DFT results

According to r2SCAN meta-GGA, Cs<sub>2</sub>HfBr<sub>5</sub>I [I4mm] (+2% biaxial strain in the (110) plane, other dimensions held) has a hole mass (harmonic mean over directions) of 1.058 m_e, an energy relative to the unstrained cell of 1.795 meV/atom and a mean in-plane stress, positive in tension of 0.416 GPa. According to r²SCAN+rVV10, C<sub>16</sub>H<sub>4</sub>Cl<sub>4</sub>N<sub>4</sub> [P-1] (-0.5% biaxial strain in the (001) plane) (remark: doubtful) has a hole mass (harmonic mean over directions) of 1.107 m_e. According to r2SCAN meta-GGA, RbY<sub>2</sub>TlSe<sub>4</sub> [P-6m2] (+1% biaxial strain in the (11-20) plane) has a hole mass (harmonic mean over directions) of 0.710 m_e, an energy relative to the unstrained cell of 1.438 meV/atom and a mean in-plane stress, positive in tension of 0.794 GPa. At the r2SCAN meta-GGA level, MgHgZnSe<sub>3</sub> [P6<sub>3</sub>mc] (at 6 GPa) shows a hole mass (harmonic mean over directions) of 0.323 m_e. At the rVV10 level, C<sub>2</sub>H<sub>6</sub>Cl<sub>5</sub>SeTa [Cmc2<sub>1</sub>] (+3.38% shear strain between [001] and [100]) shows a hole mass (harmonic mean over directions) of 3.399 m_e, an energy relative to the unstrained cell of -0.078 meV/atom and a shear stress of 0.022 GPa. At the DFT (PBEsol) level, InAlO<sub>3</sub> [R3c] shows a hole mass (harmonic mean over directions) of 2.712 m_e, a shear modulus (Hill average) of 101.3 GPa, a Young's modulus (Hill average) of 256.2 GPa, an elastic constant C11 of 375.1 GPa and an elastic constant C12 of 155.4 GPa. According to r2SCAN meta-GGA, Ga<sub>4</sub>B<sub>3</sub>P<sub>7</sub> [R3] has a hole mass (harmonic mean over directions) of 0.277 m_e. According to GLLB-SC, AgBC<sub>4</sub>N<sub>4</sub> [P-43m] (at 3 GPa) (remark: doubtful) has a hole mass (harmonic mean over directions) of 3.716 m_e. At the DFT (PBEsol) level, RbZnP [P-6m2] shows a hole mass (harmonic mean over directions) of 0.240 m_e, a shear modulus (Hill average) of 26.83 GPa, a Young's modulus (Hill average) of 65.65 GPa, an elastic constant C11 of 112.0 GPa and an elastic constant C12 of 32.86 GPa. According to DFT (PBEsol), BaPdS<sub>2</sub> [Cmcm] (-3% biaxial strain in the (001) plane) (remark: doubtful) has a hole mass (harmonic mean over directions) of 1.091 m_e. At the SCAN+rVV10 level, Hf<sub>2</sub>Sn<sub>3</sub>S<sub>6</sub>Se<sub>4</sub> [P3m1] (at 3 GPa) shows a hole mass (harmonic mean over directions) of 0.336 m_e. At the HSE06+D3(BJ) level, C2H6Cd [P21/c] (on the lattice of C2H6Zn) (remark: doubtful) shows a hole mass (harmonic mean over directions) of 1.759 m_e. According to HSE06 hybrid DFT, PbZnSSe [P6<sub>3</sub>mc] (remark: doubtful) has a hole mass (harmonic mean over directions) of 0.559 m_e. According to DFT (PBEsol), CuMnO<sub>2</sub> [P-1] (+2% biaxial strain in the (001) plane, other dimensions held) (remark: doubtful) has a hole mass (harmonic mean over directions) of 2.731 m_e. According to r²SCAN+D4, BiAsSe<sub>3</sub> [R3m] has a hole mass (harmonic mean over directions) of 0.916 m_e. At the DFT (PBEsol) level, Ga<sub>5</sub>AlP<sub>2</sub>Sb<sub>4</sub> [C2] (-0.8% biaxial strain in the (001) plane) shows a hole mass (harmonic mean over directions) of 0.111 m_e, an energy relative to the unstrained cell of 1.110 meV/atom and a mean in-plane stress, positive in tension of -0.812 GPa. According to DFT (PBEsol), SnGe<sub>2</sub>SiO<sub>8</sub> [Cmmm] (+1.6% uniaxial strain along [010]) has a hole mass (harmonic mean over directions) of 1.421 m_e, an energy relative to the unstrained cell of 2.868 meV/atom and a uniaxial stress, positive in tension of 6.277 GPa. According to LAK, ScInAlN3 [P3m1] (+2.4% uniaxial strain along [0001]) has a hole mass (harmonic mean over directions) of 0.613 m_e. According to optB88-vdW, Cs<sub>2</sub>AuH<sub>5</sub> [I4mm] (-2% biaxial strain in the (001) plane) has a hole mass (harmonic mean over directions) of 1.077 m_e, an energy relative to the unstrained cell of 1.134 meV/atom and a mean in-plane stress, positive in tension of -0.420 GPa. According to rev-vdW-DF2, CF<sub>4</sub> phase II (remark: doubtful) has a hole mass (harmonic mean over directions) of 7.859 m_e. At the r²SCAN+D3(BJ) level, Bi3SbSeTe5 [R3m] shows a hole mass (harmonic mean over directions) of 0.265 m_e. At the HLE17 level, Be<sub>3</sub>HgSe<sub>4</sub> [P-43m] shows a hole mass (harmonic mean over directions) of 0.413 m_e. According to WC, Pb<sub>4</sub>SnSe<sub>2</sub>Te<sub>3</sub> [Imm2] (+4.5% biaxial strain in the (010) plane, other dimensions held) has a hole mass (harmonic mean over directions) of 0.199 m_e. According to DFT (PBEsol), NaLiSc<sub>2</sub>S<sub>4</sub> [P3m1] (-4.5% biaxial strain in the (0001) plane) has a hole mass (harmonic mean over directions) of 0.447 m_e, an energy relative to the unstrained cell of 38.05 meV/atom and a mean in-plane stress, positive in tension of -7.650 GPa. According to r2SCAN meta-GGA, Pb<sub>2</sub>Hg<sub>2</sub>SSe<sub>3</sub> [P3m1] has a hole mass (harmonic mean over directions) of 0.301 m_e. At the EV93 level, Ga<sub>2</sub>CuAgO<sub>4</sub> [P-6m2] (remark: doubtful) shows a hole mass (harmonic mean over directions) of 4.952 m_e. According to r²SCAN+D3(BJ), C10H4F3NO2S [P21/c] (remark: doubtful) has a hole mass (harmonic mean over directions) of 5.069 m_e. At the r2SCAN meta-GGA level, pyrochlore-type In<sub>2</sub>Si<sub>2</sub>O<sub>7</sub> shows a hole mass (harmonic mean over directions) of 1.632 m_e. At the r²SCAN+rVV10 level, ScBiS<sub>3</sub> [R3c] (+2% biaxial strain in the (0001) plane) shows a hole mass (harmonic mean over directions) of 1.021 m_e. According to rVV10, C<sub>5</sub>H<sub>3</sub>Cl<sub>2</sub>HgI<sub>2</sub>Bi [C2/c] has a hole mass (harmonic mean over directions) of 2.914 m_e. At the HSE06 hybrid DFT level, MgGa<sub>2</sub>Se<sub>4</sub> [P-42m] (remark: doubtful) shows a hole mass (harmonic mean over directions) of 0.769 m_e. At the rVV10 level, gamma-glycine (C<sub>2</sub>H<sub>5</sub>NO<sub>2</sub>) (at 4 GPa) (remark: doubtful) shows a hole mass (harmonic mean over directions) of 5.769 m_e.